First-principles data

Al2O3, recoiling Al atom, corundum structure, bonded to 6 O, 190-atom cell at 0 K, kicked about 3° off the line of one of its bonds, towards that neighbour, 3° from pointing at a bonded neighbour, 115° from the c axis, on a line that passes 0.1 Å from the O atom 1.9 Å ahead, one trajectory after a recoil of 39.1 eV by r²SCAN molecular dynamics => kinetic energy of the primary knock-on atom at 3.37 fs 32.14 eV, kinetic energy of the primary knock-on atom at 4.73 fs 21.75 eV, kinetic energy of the primary knock-on atom at 7.75 fs 2.92 eV, kinetic energy of the primary knock-on atom at 11 fs 0.46 eV, kinetic energy of the primary knock-on atom at 15.86 fs 0.00 eV, kinetic energy of the primary knock-on atom at 24.1 fs 0.47 eV
Si (#227), Si primary knock-on atom (PKA), single 14.3 eV recoil along [-1 -0.48 0.9] in a 144-atom cell at 0 K, 4-fold Si coordination, launched 16° from the vector to a bonded neighbour, initial line of flight passing 0.7 Å from the Si atom 2.3 Å ahead by r²SCAN molecular dynamics => kinetic energy of the primary knock-on atom at 37.01 fs 1.08 eV, kinetic energy of the primary knock-on atom at 54.6 fs 0.32 eV, kinetic energy of the primary knock-on atom at 86.21 fs 0.01 eV
Si3N4, recoiling Si atom, β-Si3N4 structure, bonded to 4 N, 182-atom cell at 0 K, kicked about 3° off [10-10], 51° from pointing at a bonded neighbour, on a line that passes 1.1 Å from the Si atom 2.8 Å ahead, one trajectory after a recoil of 35.7 eV by r²SCAN molecular dynamics => kinetic energy of the primary knock-on atom at 37.35 fs 1.43 eV, kinetic energy of the primary knock-on atom at 57.41 fs 0.08 eV, kinetic energy of the primary knock-on atom at 83.81 fs 0.13 eV, kinetic energy of the primary knock-on atom at 125.07 fs 0.14 eV, kinetic energy of the primary knock-on atom at 185.96 fs 0.00 eV
AsGa (#216), As primary knock-on atom (PKA), single 22.6 eV recoil along [-0.2 -1 -0.57] in a 144-atom cell at 0 K, 4-fold Ga coordination, launched 29° from the vector to a bonded neighbour, initial line of flight passing 1.2 Å from the Ga atom 2.1 Å ahead by r²SCAN molecular dynamics => kinetic energy of the primary knock-on atom at 5.76 fs 21.30 eV, kinetic energy of the primary knock-on atom at 8.83 fs 19.29 eV, kinetic energy of the primary knock-on atom at 12.08 fs 16.17 eV, kinetic energy of the primary knock-on atom at 17.65 fs 11.20 eV, kinetic energy of the primary knock-on atom at 26.4 fs 9.58 eV, kinetic energy of the primary knock-on atom at 40.6 fs 7.41 eV
Ge (Fd-3m), recoiling Ge atom, bonded to 4 Ge, 144-atom cell at 0 K, kicked along [-1 -0.32 -0.49], 54° from pointing at a bonded neighbour, on a line that passes 0.6 Å from the Ge atom 4.7 Å ahead, one trajectory after a recoil of 14.3 eV by r²SCAN molecular dynamics => kinetic energy of the primary knock-on atom at 6.68 fs 13.50 eV, kinetic energy of the primary knock-on atom at 8.56 fs 13.08 eV, kinetic energy of the primary knock-on atom at 12.41 fs 12.11 eV, kinetic energy of the primary knock-on atom at 18.49 fs 10.72 eV, kinetic energy of the primary knock-on atom at 27.13 fs 9.46 eV, kinetic energy of the primary knock-on atom at 41.17 fs 7.42 eV
MgO (#225), O primary knock-on atom (PKA), 6-fold coordinated by Mg, 184 atoms in the cell, 0 K, knock-on direction ≈3° from [100] and 3° from an outward bond vector, Mg atom 2.1 Å ahead and 0.1 Å off that line, one run with recoil energy 106 eV by r²SCAN molecular dynamics => kinetic energy of the primary knock-on atom at 2.52 fs 91.05 eV, kinetic energy of the primary knock-on atom at 3.83 fs 45.85 eV, kinetic energy of the primary knock-on atom at 5.47 fs 3.33 eV, kinetic energy of the primary knock-on atom at 8.35 fs 7.82 eV, kinetic energy of the primary knock-on atom at 12.19 fs 9.75 eV, kinetic energy of the primary knock-on atom at 18.81 fs 8.99 eV
C (#227), C primary knock-on atom (PKA), single 56.3 eV recoil along [-1 -0.48 0.9] in a 184-atom cell at 0 K, 4-fold C coordination, launched 16° from the vector to a bonded neighbour, initial line of flight passing 0.4 Å from the C atom 1.5 Å ahead by r²SCAN molecular dynamics => kinetic energy of the primary knock-on atom at 270.8 fs 0.06 eV
ordered Si0.5Ge0.5 (#216), Ge primary knock-on atom (PKA), 4-fold coordinated by Si, 144 atoms in the cell, 0 K, knock-on direction ≈3° from [-1-1-1] and 3° from an outward bond vector, Si atom 2.4 Å ahead and 0.1 Å off that line, one run with recoil energy 11.9 eV by r²SCAN molecular dynamics => kinetic energy of the primary knock-on atom at 58.99 fs 0.11 eV, kinetic energy of the primary knock-on atom at 89.66 fs 0.06 eV, kinetic energy of the primary knock-on atom at 134.06 fs 0.06 eV, kinetic energy of the primary knock-on atom at 198.65 fs 0.01 eV, kinetic energy of the primary knock-on atom at 298.02 fs 0.00 eV, kinetic energy of the primary knock-on atom at 447.07 fs 0.06 eV
O2Si, O primary knock-on atom (PKA), α-quartz structure, PKA coordinated by 2 Si, 180-atom supercell, T = 0 K, recoil directed away from a bonded neighbor ~3° off that bond axis, 43° from the direction to a bonded atom and 109° from the c axis, impact parameter 1.1 Å to the Si atom 1.2 Å ahead, single trajectory at a PKA energy of 18.8 eV by r²SCAN molecular dynamics => kinetic energy of the primary knock-on atom at 2.99 fs 14.65 eV, kinetic energy of the primary knock-on atom at 3.74 fs 12.93 eV, kinetic energy of the primary knock-on atom at 6.16 fs 9.76 eV, kinetic energy of the primary knock-on atom at 9.03 fs 8.92 eV, kinetic energy of the primary knock-on atom at 12.18 fs 7.10 eV, kinetic energy of the primary knock-on atom at 19.38 fs 3.85 eV
CSi (#216), C primary knock-on atom (PKA), E_PKA = 24.8 eV, one run, T = 0 K, 184 atoms, CN = 4 (Si), initial velocity ≈3° off [110] and 33° off the PKA→bonded neighbor vector, impact parameter b = 0.2 Å to C 3.1 Å ahead by r²SCAN molecular dynamics => kinetic energy of the primary knock-on atom at 23.71 fs 3.39 eV, kinetic energy of the primary knock-on atom at 35.97 fs 2.49 eV, kinetic energy of the primary knock-on atom at 54.97 fs 0.94 eV, kinetic energy of the primary knock-on atom at 81.02 fs 0.96 eV, kinetic energy of the primary knock-on atom at 121.04 fs 1.18 eV, kinetic energy of the primary knock-on atom at 181.61 fs 1.00 eV